First-principles data

With PBE0-D3(BJ), we obtain for gaseous LaCp2(tBu) a dipole moment of 2.89 D, a HOMO energy of -5.12 eV, a calculated HOMO-LUMO gap of 3.84 eV, a zero-point energy of 750.4 kJ/mol, a standard entropy at 298 K of 535 J/(mol K) and a harmonic wavenumber of the strongest infrared band of 782 cm-1.
With ωB97M-V/C-PCM//B3LYP-D4, we obtain for the aqueous cleavage of the Si-N bond of Si(OH)3-NHSiH3 (a cluster model of silicon nitride) by H2PO4⁻ (3 further explicit waters, etchant at 1 mol/L, associative path) (remark: this method missed its lab check) a Gibbs energy of the reactant complex relative to the separated reactants (25 °C) of -3.6 kJ/mol, a Gibbs energy of the first transition state relative to the separated reactants (Si-O forms and H transfer, 25 °C) of 59.7 kJ/mol, a Gibbs energy of the intermediate relative to the separated reactants (adduct, 25 °C) of 0.5 kJ/mol, a Gibbs energy of the second transition state relative to the separated reactants (Si-N breaks, 25 °C) of -0.2 kJ/mol and a Gibbs energy of the product complex relative to the separated reactants (25 °C) of -30.3 kJ/mol.
Calculations on the reaction Mo(cht)(CO)3 → Mo(cht)(CO)2* + CO (Mo(cht)(CO)3 = tricarbonyl(cycloheptatriene)molybdenum) at a full inhibitor layer of bis(dimethylamino)dimethylsilane (bound by SiMe2(NMe2)2 + H* → SiC4H12N* + C2H7N; 2.1 per nm²) on amorphous SiO2 with 4.1 OH per nm² (1.45 nm² cell) with ωB97M-V//r2SCAN+rVV10 (remark: not checked against measurements; an unconfirmed saddle; one patch of a glass that a learned potential made; other bonds change too; the slab has a lower form) yield a transition-state energy (relative to the separated reactants) of 1.25 eV, an activation barrier (from the adsorbed state) of 2.17 eV and a shift of the transition-state energy by the inhibitor (inhibited less uninhibited surface, each at its best site) of 0.90 eV.
With r2SCAN-D4/SMD//B3LYP-D4, we obtain for the aqueous oxidation of the Si-Si bond of Si(OH)3-SiH2BH3⁻ (a cluster model of boron-doped silicon) by H2O2 (3 extra explicit H2O, [etchant] = 1 M, multistep oxidation pathway) (remark: this method missed its lab check; the change with temperature is unreliable; a lower path may exist) a log10 of the Eyring rate per bond in s⁻¹ (80 °C, 1 mol/L of etchant) of -0.2.
With rev-vdW-DF2, we obtain for CH3CN adsorbed on the Ni/Si termination of NiSi(111) (remark: this method missed its lab check on binding energies) a harmonic free energy of adsorption at 10 Pa (200 °C) of -0.54 eV, a harmonic free energy of adsorption at 10 Pa (300 °C) of -0.26 eV and a harmonic free energy of adsorption at 10 Pa (400 °C) of 0.01 eV.
Calculations on Al(C2H5)Cl(ads) → AlCl(ads) + C2H5(ads) on mixed-terminated (Al/Co) CoAl(110) with r2SCAN+rVV10//rev-vdW-DF2 (remark: this method puts whole depositions too far uphill; the slab's lower magnetic state isn't used) yield a reaction energy (each species adsorbed separately) of -0.27 eV.
With r2SCAN+rVV10, we obtain for an N atom (in C6H18N3Si; bonded to 2 C and Si, and to Co of the surface; one of 2 alike) of reacted SiH(NMe2)3 (split into C6H18N3Si (on Co) and H (on Co)) on bare (0001)-oriented cobalt surface (surface concentration Γ = 1.19 nm⁻²) (remark: other products may be lower) a bond length N-C of 1.47 Å, a bond length N-Si of 1.82 Å, a bond length N-Co (to the surface) of 2.15 Å and a height above the adsorbate-free surface's top heavy atom of 2.3 Å.
With B3LYP-D4/C-PCM with 12 explicit outer waters, we obtain for aqueous-phase [Sb(C6H4O2)(OH)(H2O)] (seesaw, singlet, ligand bound by 2 phenolic O; ligand, in any protonation state: catecholate) a mean bond length from Sb to the ligand's phenolic O of 2.091 Å, a mean bond length from Sb to hydroxide of 2.022 Å, a mean bond length from Sb to water of 2.423 Å, a number of hydrogen bonds donated to the outer waters of 3 and a number of hydrogen bonds accepted from the outer waters of 5.
Calculations on an isolated slab with 5 metal-atom layers built from bulk ferroelectric Pca21 ZrO2 in the (101) orientation (bulk P ∥ c, clean slab, +/− faces set by P as cut) with r2SCAN+rVV10 (remark: this method missed its lab check; the film left that phase as it relaxed, and what it became depends on the search) yield a change from the bulk in the spacing between cation layers 1 and 2 (counted from the polarization's positive face) of -18.2 %, a change from the bulk in the spacing between cation layers 2 and 3 (counted from the polarization's positive face) of 12.2 %, a change from the bulk in the spacing between cation layers 3 and 4 (counted from the polarization's positive face) of 11.9 % and a change from the bulk in the spacing between cation layers 4 and 5 (counted from the polarization's positive face) of -18.0 %.
With r²SCAN, we obtain for C on Si's site near the interface of SiO2 on the polar faces of 4H-SiC (1.4 Å into the 4H-SiC from interface 2, the C face, (000-1), of 4H-SiC against SiO2, at a site bonded to 4 C) (remark: one site in one model; one charge is only metastable; includes a wider rearrangement of the stack; the same calculation in HSE06 missed its lab check) a transition level above valence band of 4H-SiC (0/-2) of 2.94 eV and a transition level above valence band of 4H-SiC (-1/-2) of 2.89 eV.
Calculations on Zr(NMe2)4 adsorbed on hydroxylated α-Al2O3(0001), with 15.3 bridging OH per nm² (intact molecule, surface coverage 0.73 nm^-2) with RPBE-D3//r2SCAN+rVV10 (remark: not checked against measurements) yield an adsorption energy (negative if bound) of -1.55 eV.
With PBE0-D3(BJ) on r2SCAN+rVV10 geometries, we obtain for the reaction Si-O + NH3 → Si-NH2 + H-O of one molecule with one Si-O bond in OSG (SiCOH) with a Si-CH2-Si to Si-O-Si ratio of 1:3 (Si32C16O48H32 cell) (lowest value found among bonds of this type) (remark: barely checked against measurements; the glass is a bond-switching model; probably about 0.2 eV too low, to judge by coupled cluster on molecules) a transition-state energy (relative to the free gas and the empty glass) of 1.15 eV.
With HSE06+D3(BJ)//r2SCAN+rVV10, we obtain for a 4-atom Cu cluster on bare Si0.5Ge0.5(100), with buckled dimers (p(2×2)) (before reaction with the surface) (remark: the same calculation in r2SCAN+rVV10 missed its lab check; an atom lies within the surface) an energy of the heaped or upright form less the flat-lying form of 0.38 eV.
Calculations on the dissociation of adsorbed SiH3F into adsorbed SiH2F and H on Mo(110) with rev-vdW-DF2 (remark: it probably has a faster way to split) yield a Si-H distance in the transition state (breaking bond) of 1.87 Å, a magnitude of the transition state's imaginary frequency (rigid slab) of 204 cm-1, a net Bader charge on the adsorbate in the transition state of -0.73 e and a zero-point correction to the forward barrier of -0.03 eV.
Calculations on a Ga atom (neighbours O at 1.89, 1.92, 1.94 and 2.03 Å; nearest metal Ga at 2.96 Å; 1.88 Å from the defect) with the most spin in its sphere at an O vacancy (charge +1; the missing O was bonded to 3 Ga; nearest metals Ga at 1.6 Å, Ga at 1.8 Å, Ga at 1.9 Å, Ga at 3.3 Å and Zn at 3.5 Å) in amorphous gallium-zinc oxide (2:1 Ga:Zn) with r²SCAN (remark: a learned potential made the glass; it may ionize in a larger cell; this form is never the stable one in HSE06) yield a net s spin on the atom (in its PAW sphere) of 0.070 electrons, a net p spin on the atom (in its PAW sphere) of 0.059 electrons and a net d spin on the atom (in its PAW sphere) of 0.015 electrons.
Calculations on the band of the O-H stretch of OH bonded to Ge (4 modes per cell) at the reacting site before the step O-H* + SiMe3(NMe2) → O-SiMe3* + HNMe2 on germanium (100)-(2×1) surface with one OH group and one hydrogen atom per dimer and the groups lined up on one side of the row (1.3 nm² surface cell) with PBEsol yield a mean length of the stretching bonds of 0.976 Å.
Calculations on the aqueous equilibrium C6H5O2⁻ ⇌ C6H4O2²⁻ + H⁺ (ligand, in any protonation state: catecholate) with DLPNO-CCSD(T)/CBS//B3LYP-D4 plus ωB97M-V/SMD solvation with no outer waters and a literature proton hydration energy (remark: the same calculation in ωB97M-V/SMD missed its lab check; the method's mean absolute error on like measurements is 3.2 log units) yield a pKa at 25 °C of 22.9.
With r²SCAN, we obtain for an In atom (neighbours O at 2.16, 2.18, 2.19 and 2.25 Å; H at 1.78 Å; nearest metal Ga at 2.93 Å; 1.78 Å from the defect) at an O vacancy holding two H (charge 0; as two H on metals; the missing O was bonded to 2 In and 1 Zn; nearest metals In at 2.0 Å, Zn at 2.3 Å, In at 2.4 Å, Ga at 2.8 Å and Ga at 3.4 Å) in amorphous In-Ga-Zn oxide (In:Ga:Zn = 3:2:1) (remark: not checked against measurements; a learned potential made the glass; with the core hole its sign may differ) an initial-state In 1s binding-energy shift (relative to its element's mean in the defect-free film) of 0.83 eV and an initial-state In 1s binding-energy shift (relative to the same atom without the defect) of 0.33 eV.
With r2SCAN+rVV10, we obtain for Hf0.5Zr0.5O2 in the tetragonal P42/nmc structure with Y replacing 6.25% of the cations, charge-balanced by vacancies on 1.56% of the O sites (Hf15Zr15Y2O63 SQS supercell, one configuration, matched to the polar phase's (111) plane at +2% biaxial strain, own lowest-energy orientation) (remark: the tetragonal cell is distorted, and is tetragonal only on average) a mean Bader charge of Y of 2.26 e, a mean Bader charge of Hf of 2.73 e, a mean Bader charge of Zr of 2.69 e and a mean Bader charge of O of -1.36 e.
Calculations on the aqueous conversion of [AsO2(HO2)2(OH)]²⁻ (trigonal bipyramidal, singlet, ligand bound by 2 O, protonated at O ×2) to [AsO2(HO2)(O2)]²⁻ (tetrahedral, singlet, ligand bound by 2 O, protonated at O) (balanced by liquid water; ligand, in any protonation state: peroxide) with r2SCAN-D4/SMD//B3LYP-D4 with no outer waters (remark: not checked against measurements) yield a standard Gibbs energy change at 25 °C of 4.4 kJ/mol.
Calculations on the As(O) defect in MgO (Fm-3m) (neutral charge state, 1 unpaired electron, defect concentration 1 × 10²⁰ cm⁻³, T = 300 K, RTA) with r2SCAN + T-matrix and Boltzmann transport (remark: this method missed its lab check; leaves out scattering by the defect's spin or reorientation) yield a phonon frequency (below which 50% of the heat is carried) of 6.0 THz and a phonon mean free path (below which 50% of the heat is carried) of 24 nm.
Calculations on the Cl(i) defect in corundum-type Ga2O3 (at the chemical-potential limit giving the lowest formation energy, Δμ(Cl) = -1.2 eV (elemental reference)) with r2SCAN with HSE06 band edges (remark: a lower state may be missing; an unsure finite-size correction; not checked against measurements) yield a formation energy with Fermi level at valence band top (charge +5) of -0.16 eV, a formation energy with Fermi level at valence band top (charge +4) of 1.34 eV and a formation energy with Fermi level at valence band top (charge +3) of 2.01 eV.
With r2SCAN with semicore states, we obtain for an O atom (bonded to 2 Ga and 1 Zn at 1.84 to 2.04 Å) in amorphous oxide with a metal composition of In:Ga:Zn = 1:3:2 (quenched structure 1, no defects) (remark: such values missed their lab check; a learned potential made the glass) a quadrupole coupling C_Q of ¹⁷O of -5.29 MHz.
Calculations on interstitial H in amorphous InGaZnO4 (cooling rate of 3 × 10¹² K/s) (Zn–H–Zn bridge in charge state -1, bonds of 1.58 and 1.81 Å, min. H···O separation 2.35 Å) with r²SCAN (remark: a learned potential made the glass; this method's wavenumbers just missed their lab check) yield a highest harmonic wavenumber of H of 1711 cm-1 and a Bader charge of H of -0.41 e.
Calculations on the Ni(i) defect in Al3Ni (Pnma) with PBEsol + transition-state theory with r2SCAN vibrations (remark: the same calculation in r2SCAN missed its lab check on diffusion in compounds) yield a log10 of the defect's own diffusion coefficient in cm²/s at 300 °C (along b) of -9.2.
With r2SCAN+rVV10, we obtain for a free-standing (0001) film of 3 cation layers cut from wurtzite (P63mc) ZnO (2×2 cell, with 2 × (F⁻ added on the positive face and H⁺ added on the negative face) per 36 Å² cell) (remark: not checked against measurements; rough, as the bare film leaves this phase) an energy change from the bare film (per pair of charges put on the faces, taking up HF, negative if favorable) of -1.666 eV.
Calculations on tetrakis(dimethylamido)hafnium adsorbed on a full inhibitor layer of (dimethylamino)dimethyl(octyl)silane (bound by SiMe2(nOct)(NMe2) → SiC12H28N* + ½ H2; 1.3 per nm²), less one molecule per cell, on Cu (111), bare (1.48 nm² supercell, gas pressure 10 Pa) with transition-state theory on rev-vdW-DF2//r2SCAN+rVV10 (remark: not checked against measurements; with estimated vibrations) yield a log10 of the equilibrium fractional coverage by the intact molecule, ignoring reactions (250 °C) of -7.7.
Calculations on rupture of the silicon–carbon bond of the low-k organosilicate model compound Si(OH)2F-CH3 by the HF2⁻ anion in an aqueous medium (extra explicit waters: 3, etchant: 1 M, mechanism: associative, path: alternative to the lowest found) with r2SCAN-D4/SMD//B3LYP-D4 (remark: this method missed its lab check) yield a Gibbs energy barrier at 25 °C (largest rise from the reactants or any minimum reached first) of 126.1 kJ/mol.
With transition-state theory on HSE06-D3(BJ)//r2SCAN+rVV10, we obtain for the reaction SnH4(g) + H* → SnH3* + H2(g) (exchange with a surface group; the two bonds swap partners) at a surface Si atom that is rebonded to a step on H-covered Si(001)-2×1 with rebonded SB steps (4.73 nm² supercell) (remark: not checked against measurements; a lower path may exist) a log10 of the rate constant of crossing the barrier in s⁻¹ (from the adsorbed state, 800 °C) of 2.1 and a log10 of the rate constant of crossing the barrier in s⁻¹ (from the adsorbed state, 1000 °C) of 3.8.
With r²SCAN, we obtain for lateral C diffusion within the coincidence-lattice interface of Rh(111) on Ti-terminated TiN(111) (domain-matched at 16:13 surface unit cells, 13.9° twist, TiN carrying strains of -0.4% and -0.4%) (remark: this method missed its lab check; an idealized interface) an energy of the interstitial C above the most stable state of C there of 0.00 eV.
With r²SCAN, we obtain for substitutional F at the O site in a-InGaZnO with In:Ga:Zn = 5:1:3 (EF = E_CBM, μ referenced to ½F2 and ½O2) (remark: a learned potential made the glass; not checked against measurements; some sites trap no further electrons; some of its traps are shallow in r2SCAN, and may ionise in a larger cell) a standard deviation over sites of the formation energy (charge -1) of 0.70 eV.
Calculations on a SiFI3 surface species on tetragonal MoSi2(110) with Mo and Si in the outermost layer with detailed balance with unit sticking on RPBE//rev-vdW-DF2 (remark: the same calculation in rev-vdW-DF2 missed its lab check on binding energies) yield a log10 of the desorption rate constant in s⁻¹ (200 °C) of 2.6, a log10 of the desorption rate constant in s⁻¹ (300 °C) of 5.1 and a log10 of the desorption rate constant in s⁻¹ (400 °C) of 6.9.